amorphous In-Ga-Zn-O (In:Ga:Zn = 2:1:2), Zn atom (bonded to 4 O; 3.17 Å from the defect) at an O vacancy (charge +2; the missing O was bonded to 2 In and 2 Zn; nearest metals Zn at 1.8 Å, In at 2.3 Å, Zn at 2.9 Å, In at 2.9 Å and Zn at 3.2 Å) / HSE06 on r²SCAN geometries (remark: such values missed their lab check; a learned potential made the glass) / ⁶⁷Zn quadrupolar coupling constant C_Q: 13.7 MHz
amorphous InGaZnO₄ (a-InGaZnO₄), Zn atom (neighbours O at 1.97, 2.00 and 2.01 Å; H at 1.72 Å; nearest metal Zn at 2.77 Å; 1.72 Å from the defect) at interstitial H (charge -1; as H on metal; nearest metals Zn at 1.7 Å, Zn at 1.8 Å, Ga at 3.0 Å, Ga at 3.0 Å and Zn at 3.2 Å) / DFT (r2SCAN) (remark: such values missed their lab check; a learned potential made the glass; usually not the lowest form at this charge) / ⁶⁷Zn quadrupolar coupling constant C_Q: 31.3 MHz / EFG asymmetry parameter η: 0.34
amorphous In-Ga-Zn oxide (In:Ga:Zn = 2:1:3), Zn atom (bonded to 5 O; 2.73 Å from the defect) at interstitial H (charge -1; as H on metal; nearest metals In at 1.7 Å, Ga at 2.6 Å, Zn at 2.7 Å, Ga at 2.8 Å and Zn at 3.1 Å) / DFT (r2SCAN) (remark: such values missed their lab check; a learned potential made the glass; usually not the lowest form at this charge; includes a lasting rearrangement of the glass) / ⁶⁷Zn quadrupolar coupling constant C_Q: 25.0 MHz / EFG asymmetry parameter η: 0.43
amorphous In-Ga-Zn oxide (In:Ga:Zn = 1:1:2), Zn atom (bonded to 4 O at 1.93 to 2.06 Å), defect-free, quenched sample 5 / HSE06 on r²SCAN geometries (remark: such values missed their lab check; a learned potential made the glass) / ⁶⁷Zn quadrupolar coupling constant C_Q: 17.4 MHz
a-InZnO (In:Zn = 1:3), Zn atom (bonded to 5 O; 3.77 Å from the defect) at an O vacancy (charge 0; the missing O was bonded to 2 In and 2 Zn; nearest metals Zn at 1.6 Å, Zn at 1.8 Å, In at 1.9 Å, In at 2.8 Å and Zn at 2.9 Å) / LAK on r²SCAN geometries (remark: such values missed their lab check; a learned potential made the glass) / ⁶⁷Zn quadrupolar coupling constant C_Q: 15.3 MHz
amorphous In-Ga-Zn-O (In:Ga:Zn = 4:2:3), Zn atom (bonded to 4 O; 2.45 Å from the defect) at interstitial H (charge +1; as a hydroxyl; nearest metals Zn at 2.4 Å, In at 2.5 Å, Zn at 2.6 Å, In at 2.7 Å and Ga at 3.0 Å) / LAK on r²SCAN geometries (remark: such values missed their lab check; a learned potential made the glass) / ⁶⁷Zn quadrupolar coupling constant C_Q: 44.8 MHz
amorphous In-Ga-Zn-O (In:Ga:Zn = 1:1:4), Zn atom (bonded to 4 O and 1 H; to 5 O without the defect; 1.77 Å from the defect) at an O vacancy holding one H (charge -1; as H on metal; the missing O was bonded to 4 Zn; nearest metals Zn at 1.9 Å, Zn at 2.1 Å, Zn at 2.1 Å, Zn at 2.8 Å and Zn at 3.0 Å) / DFT (r2SCAN) (remark: such values missed their lab check; a learned potential made the glass; it may ionize in a larger cell; metals trap two of the electrons, and in HSE06 such forms are almost never as stable as charge +1) / ⁶⁷Zn quadrupolar coupling constant C_Q: -13.7 MHz / EFG asymmetry parameter η: 0.30
amorphous In-Ga-Zn oxide (In:Ga:Zn = 5:1:6), Zn atom (bonded to 4 O; to 5 O without the defect; 2.03 Å from the defect) at an O vacancy (charge +2; the missing O was bonded to 1 In, 1 Ga and 2 Zn; nearest metals Zn at 2.0 Å, Ga at 2.1 Å, In at 2.3 Å, Zn at 2.8 Å and Zn at 3.0 Å) / DFT (r2SCAN) (remark: such values missed their lab check; a learned potential made the glass) / ⁶⁷Zn quadrupolar coupling constant C_Q: 17.9 MHz / EFG asymmetry parameter η: 0.82
a-GaZnO (Ga:Zn = 1:1), Zn atom (bonded to 4 O; 2.75 Å from the defect) at interstitial H (charge +1; as a hydroxyl; nearest metals Ga at 2.4 Å, Ga at 2.5 Å, Ga at 2.5 Å, Zn at 2.6 Å and Zn at 2.7 Å) / LAK on r²SCAN geometries (remark: such values missed their lab check; a learned potential made the glass) / ⁶⁷Zn quadrupolar coupling constant C_Q: -11.0 MHz
a-InZnO (In:Zn = 1:1), Zn atom (bonded to 4 O; 2.77 Å from the defect) at an O vacancy holding two H (charge 0; as two H on metals; the missing O was bonded to 3 In and 1 Zn; nearest metals Zn at 1.9 Å, In at 2.1 Å, In at 2.2 Å, In at 2.7 Å and Zn at 3.2 Å) / DFT (r2SCAN) (remark: such values missed their lab check; a learned potential made the glass) / ⁶⁷Zn quadrupolar coupling constant C_Q: -18.1 MHz / EFG asymmetry parameter η: 0.57
amorphous In-Ga-Zn-O (In:Ga:Zn = 2:1:1), Zn atom (bonded to 4 O; 2.01 Å from the defect) at an O vacancy (charge +2; the missing O was bonded to 2 Ga and 1 Zn; nearest metals Zn at 2.0 Å, Ga at 2.2 Å, Ga at 2.3 Å, Ga at 2.5 Å and Ga at 3.3 Å) / LAK on r²SCAN geometries (remark: such values missed their lab check; a learned potential made the glass) / ⁶⁷Zn quadrupolar coupling constant C_Q: 25.8 MHz
amorphous In-Ga-Zn-O (In:Ga:Zn = 1:3:6), Zn atom (bonded to 4 O at 1.91 to 1.98 Å), melt-quench model no. 1, without defects / HSE06 on r²SCAN geometries (remark: such values missed their lab check; a learned potential made the glass) / ⁶⁷Zn quadrupolar coupling constant C_Q: -15.5 MHz
a-InZnO (In:Zn = 1:5), Zn atom (bonded to 4 O; 3.45 Å from the defect) at interstitial H (charge +1; as a hydroxyl; nearest metals Zn at 2.5 Å, Zn at 2.5 Å, Zn at 2.5 Å, Zn at 2.6 Å and Zn at 2.7 Å) / LAK on r²SCAN geometries (remark: such values missed their lab check; a learned potential made the glass) / ⁶⁷Zn quadrupolar coupling constant C_Q: -24.7 MHz
a-GaZnO (Ga:Zn = 1:5), Zn atom (with a share of the trapped electrons; neighbours O at 2.02, 2.06 and 2.17 Å; nearest metal Zn at 2.51 Å; 3.29 Å from the defect) at an O vacancy holding one H (charge -1; as H on metal; the missing O was bonded to 4 Zn; nearest metals Zn at 1.8 Å, Zn at 1.8 Å, Zn at 2.2 Å, Zn at 2.7 Å and Zn at 3.3 Å) / LAK on r²SCAN geometries (remark: such values missed their lab check; a learned potential made the glass; metals trap two of the electrons, and in HSE06 such forms are almost never as stable as charge +1; the sign means little, as η is near 1) / ⁶⁷Zn quadrupolar coupling constant C_Q: 19.6 MHz / EFG asymmetry parameter η: 0.88
a-GaZnO (Ga:Zn = 1:2), Zn atom (bonded to 4 O at 1.95 to 2.15 Å), melt-quench model no. 1, without defects / DFT (r2SCAN) (remark: such values missed their lab check; a learned potential made the glass) / ⁶⁷Zn quadrupolar coupling constant C_Q: 23.4 MHz / EFG asymmetry parameter η: 0.47
amorphous In-Ga-Zn oxide (In:Ga:Zn = 3:1:1), Zn atom (bonded to 4 O at 1.93 to 2.01 Å), defect-free, quenched sample 2 / HSE06 on r²SCAN geometries (remark: such values missed their lab check; a learned potential made the glass) / ⁶⁷Zn quadrupolar coupling constant C_Q: 22.2 MHz
amorphous In-Ga-Zn-O (In:Ga:Zn = 2:2:1), Zn atom (bonded to 4 O; 2.50 Å from the defect) at interstitial H (charge -1; as a hydroxyl; nearest metals Zn at 2.5 Å, In at 2.7 Å, Zn at 2.7 Å, In at 3.0 Å and Ga at 3.1 Å) / DFT (r2SCAN) (remark: such values missed their lab check; a learned potential made the glass; metals trap two of the electrons, and in HSE06 such forms are almost never as stable as charge +1) / ⁶⁷Zn quadrupolar coupling constant C_Q: -13.1 MHz / EFG asymmetry parameter η: 0.75
amorphous In-Ga-Zn-O (In:Ga:Zn = 1:3:2), Zn atom (bonded to 4 O; 3.38 Å from the defect) at an O vacancy (charge 0; the missing O was bonded to 1 In, 1 Ga and 1 Zn; nearest metals Zn at 1.5 Å, Ga at 1.6 Å, In at 2.5 Å, Ga at 3.1 Å and Ga at 3.1 Å) / HSE06 on r²SCAN geometries (remark: such values missed their lab check; a learned potential made the glass) / ⁶⁷Zn quadrupolar coupling constant C_Q: 8.2 MHz
amorphous In-Ga-Zn-O (In:Ga:Zn = 3:1:2), Zn atom (bonded to 4 O at 1.91 to 2.12 Å), melt-quench model no. 7, without defects / r²SCAN with semicore states (remark: such values missed their lab check; a learned potential made the glass) / ⁶⁷Zn quadrupolar coupling constant C_Q: 28.6 MHz